Simulation summary

[rev-vdW-DF2] the reaction Ru(EtCp)2(g) + 31/2 O2(g) → Ru(s) + 14 CO2(g) + 6 H2(g) + 3 H2O(g) (remark: this method missed its lab check, putting depositions too far uphill): electronic contribution to the reaction energy = -61.54 eV, Gibbs free energy of reaction at 200 °C and 1 bar partial pressure of each gas = -65.81 eV, Gibbs free energy of reaction at 300 °C and 1 bar partial pressure of each gas = -66.55 eV, Gibbs free energy of reaction at 400 °C and 1 bar partial pressure of each gas = -67.32 eV
[LAK on r2SCAN geometries] amorphous In-Ga-Zn-O (In:Ga:Zn = 4:1:1), In atom (bonded to 5 O; to 6 O without the defect; 2.49 Å from the defect) at an O vacancy (charge +2; the missing O was bonded to 4 In; nearest metals In at 2.2 Å, In at 2.5 Å, In at 2.5 Å, In at 2.6 Å and In at 3.1 Å) (remark: such values missed their lab check, which had only other elements; a learned potential made the glass): ¹¹⁵In quadrupolar coupling constant C_Q = -260 MHz
[rev-vdW-DF2] bare CoSi2(111), ending in a Si-Co-Si trilayer, ordered monolayer of the amine C12H27N (R-NH2 → RNH2*, R = dodecyl), 4.1 molecules per nm², 2 per cell (remark: not checked against measurements): surface work function prior to functionalisation = 5.32 eV
[ωB97M-V//ωB97X-D3(BJ) (ωB97X-V for some structures)] gas-phase ligand exchange Ru(acac)2(CO)2 + AlH3 → RuH(acac)(CO)2 + AlH2(acac), acac: acetylacetonate: Eckart tunnelling factor κ at 100 °C for the highest TS = 1, Eckart tunnelling factor κ at 200 °C for the highest TS = 1, Eckart tunnelling factor κ at 300 °C for the highest TS = 1, Eckart tunnelling factor κ at 400 °C for the highest TS = 1
[HSE06] HZO (space group Pc, No. 7), Al–La defect pair (Al_{Zr}–La_{Zr}), polar orthorhombic phase, Hf and Zr in alternate (001) planes, charge -1, spin 1/2, about C1 symmetry, nucleus: Zr with 7 O at 2.06 to 2.22 Å, 2.15 Å from the atom with the most spin (remark: this charge is never the stable one; the isotropic part is numerically unsure by about 3 MHz; the isotropic part lacks core polarization): ⁹¹Zr isotropic hyperfine coupling constant = 6.84 MHz
[RPBE at r2SCAN's lattice] gallium nitride, Cd–F defect pair (Cd_{Ga}–F_{i}), charge -1, C1 but nearly Cs symmetry, local vibrational mode: the 3rd highest of 8, mostly of atoms other than the defect's F (remark: may lie within the host's longitudinal optical band): harmonic vibrational frequency = 770 cm-1
[r2SCAN+rVV10] otherwise H-covered Si0.25Ge0.75(001)-2×1, band of the rock of BH2 bonded to two Si (mixed with the twist of BH2 bonded to two Si; one mode per cell) at the reacting site after the step B2H6(g) → BH3* + BH3(g) (at the two atoms of one dimer (bare Si and bare Si)), 2.5 nm² cell (remark: not checked against measurements; the product may have lower forms): infrared intensity per cell for polarization perpendicular to the surface = 0.0 km/mol
[r2SCAN] oxygen vacancy with 2 incorporated fluorine atoms near the interface of amorphous HfO2 on amorphous InGa3Zn2O8, 0.7 Å into the amorphous InGa3Zn2O8 from interface 1 (remark: one site in one model; a nearby site is lower; a lower state of another sort isn't counted; a lower structure may be missing; not checked against measurements): binding energy (positive if bound) relative to 2 separate atoms of interstitial F 5.4 Å into the amorphous InGa3Zn2O8, Fermi level at the VBM of amorphous InGa3Zn2O8 = 1.77 eV
[HSE06 on r2SCAN geometries] amorphous In-Ga oxide (In:Ga = 1:2), Ga atom (neighbours O at 1.84, 1.86, 2.08 and 2.18 Å; H at 1.54 Å; nearest metal Ga at 3.08 Å; 1.54 Å from the defect) at an O vacancy with two H 3.5 and 4.1 Å away (charge 0; as two H on metals; the missing O was bonded to 1 In and 2 Ga; the metals nearest to the vacant site are Ga at 2.0 Å, In at 2.0 Å, Ga at 2.3 Å, In at 3.0 Å and In at 3.5 Å) (remark: such values missed their lab check; a learned potential made the glass): NQCC C_Q for Ga-71 = 30.5 MHz, η_Q = 0.21
[r2SCAN] substitutional In on the Zr site in amorphous Zr41Si11N48, mean over sites (remark: not checked against measurements; a learned potential made the glass; other atoms move most in some hops; sites were chosen for an easy hop of the host's atom): vacancy-mediated migration barrier into an adjacent Zr vacancy = 0.67 eV
[r2SCAN] amorphous In-Ga-Zn oxide (In:Ga:Zn = 2:1:3), In atom (bonded to 5 O at 2.03 to 2.23 Å), defect-free, quenched sample 6 (remark: such values missed their lab check, which had only other elements; a learned potential made the glass): ¹¹⁵In quadrupolar coupling constant C_Q = -168 MHz, η_Q = 0.55
[rev-vdW-DF2] H-passivated diamond(111) surface, with every outermost C atom capped by one H, ordered monolayer of the alkene C20H40 (C-H* + R-CH=CH2 → C-CH2CH2R*, R = octadecyl), 3.65 molecules per nm², 1 per cell: number of tail bonds in the gauche conformation = 0 per cell, mean number of adsorbate–substrate bonds = 1 per molecule, bond length from the molecule's C to the surface's C = 1.58 Å
[RPBE] self-diffusion in bulk W (remark: the same calculation in r2SCAN missed its lab check): migration barrier of the W vacancy = 1.69 eV
[LDA] perovskite BaZrO3 with 1 Ce for Zr in 8 formula units, stress-free, space group R-3, pseudocubic axes a ≤ b ≤ c (remark: the same calculation in r2SCAN+rVV10 missed its lab check): wavenumber of the soft transverse optical phonon polarised along a = 98 cm-1, soft-mode wavenumber along b = 98 cm-1, frequency of the soft mode polarized along c = 98 cm-1, soft-mode dielectric strength normalised to the sum over all polar phonons (E ∥ a) = 0.11, soft-mode dielectric strength normalised to the sum over all polar phonons (E ∥ b) = 0.11, soft-mode fraction of the ionic dielectric tensor component ε_ion,cc = 0.11
[ωB97M-V//ωB97X-D3(BJ)] the gas-phase dissociative electron attachment e⁻ + Zr(vinyl)(NMe2)3 → Zr(vinyl)(NMe2)2 + NMe2⁻ (remark: not checked against measurements): thermochemical reaction threshold ΔE(0 K) = 3.32 eV
[ωB97M-V//r2SCAN+rVV10] OH-terminated amorphous Ta2O5 (4.7 OH/nm²), reaction O-Hf(NMe2)3* + H2O → O-Hf(NMe2)2(OH)* + HNMe2 (co-reactant's ligand exchange; following O-H* + Hf(NMe2)4 → O-Hf(NMe2)3* + HNMe2; the grafted Hf is bonded to one O and one OH of the surface), 1.27 nm² cell (remark: not checked against measurements; one patch of a glass that a learned potential made; other bonds change too; the starting surface has a lower form): overall reaction energy, from separated reactants to separated products = -1.29 eV, energy of reaction from isolated reactants to adsorbed products, before any product desorbs = -1.81 eV, E_des (product) = 0.52 eV
[r2SCAN] Σ3 (112)/[1-10] STGB in IrAl crystallising in the CsCl type, pulled along its normal at 0 K with the lateral lattice held, 40-site bicrystal 4.2 Å across at its narrowest with boundaries 12 Å apart, 450 eV cutoff: mean lateral stress at the highest normal stress, tension positive = 16.9 GPa, shear traction on the boundary plane at the peak normal stress = 0.1 GPa
[HSE06 on r2SCAN geometries] amorphous In-Ga-Zn-O (In:Ga:Zn = 10:1:1), O atom (bonded to 3 In; 3.39 Å from the defect) at an O vacancy holding one H (charge -1; as H on metal; the missing O was bonded to 4 In; nearest metals In at 2.0 Å, In at 2.0 Å, In at 2.5 Å, In at 2.5 Å and Zn at 3.4 Å) (remark: such values missed their lab check; a learned potential made the glass; it may ionize in a larger cell; metals trap two of the electrons, and in HSE06 such forms are almost never as stable as charge +1): ¹⁷O NMR quadrupolar coupling parameter C_Q = 5.03 MHz
[DD-r2SCAN + one-dimensional multiphonon theory with HSE06 coupling] 4H-silicon carbide (space group P63mc, No. 186), defect pair of vanadium incorporated on the Si sublattice and a missing C atom, on the hexagonal site of C and the hexagonal site of Si, net spin 2 μB at charge +1 and 1 μB at charge 0 (remark: the spin is unsure; the carrier changes its orbital on the way; such values missed their lab check badly, and real capture can be far faster): direct nonradiative multiphonon hole capture cross section at T = 300 K, initial charge state 0 = 5e-20 cm²
[r2SCAN+rVV10] α-cristobalite SiO2(101) surface with 4.9 single silanol groups per nm², band of the rock of CH3 bonded to N (mixed with the antisymmetric deformation of CH3 bonded to N; the highest in wavenumber of 3 such; 2 modes per cell) at the reacting site after the step O-Mo(NMe2)3* → O-MoH(NMe2)2* + MeN=CH2 (earlier: Mo(NMe2)4 binds at O-H and loses NMe2 as HNMe2), 1.6 nm² cell (remark: the product may have lower forms): proportion of the band due to the named motion = 61 %
[DD-r2SCAN] monoclinic hafnium oxide, N–N defect pair (N_{O}–N_{O}), on the O site with 4 Hf neighbours at a mean 2.20 Å and the O site with 4 Hf neighbours at a mean 2.20 Å, net spin 1 μB at charge -1 and 0 μB at charge -2, in a metastable form at charge -2 (remark: one charge is never the lowest (negative U); the pair isn't bound at some charges; the host also self-traps holes; such values missed their lab check): emission linewidth at 0 K for hole capture by the -2 charge state = 0.48 eV
[ωB97M-V/SMD//B3LYP-D4] intermediate in the aqueous cleavage of the Ge-O bond of Ge(OH)3-OSiH3 (a cluster model of SiGe's oxide) by H3PO4, no further explicit waters, etchant at 1 mol/L, associative path; at this point: adduct: Wiberg bond order (WBO) of the germanium–oxygen bond to the leaving group = 0.29, intrinsic atomic orbital (IAO) charge on the Ge center = 1.76 e, charge of the departing O atom in the intrinsic atomic orbital basis = -0.81 e
[r2SCAN+rVV10//rev-vdW-DF2] step Al(CH2CHCH2)* → Al* + CH2CHCH2* on the Al-terminated NiAl(100) face (remark: the same calculation in rev-vdW-DF2 missed its lab check; the saddle has no imaginary mode on a rigid slab; the barrier may be too low, as DFT didn't follow the whole path): activation energy from the adsorbed reactant = 0.39 eV
[PBEsol on HSE06 geometries] beta-Ga2O3 (space group C2/m), C on O's site next to Li on Ga's site, charge +1, spin 1/2, on the Ga site with 6 O at a mean 2.00 Å and the O site with 4 Ga at a mean 2.01 Å, about Cs symmetry, nucleus: Ga with 5 O at 1.91 to 2.00 Å, 3.41 Å from the atom with the most spin, mean of 2 alike (remark: this charge is never the stable one): C_Q(⁶⁹Ga) = 37.1 MHz, local spin population from Voronoi analysis = 0.005 electrons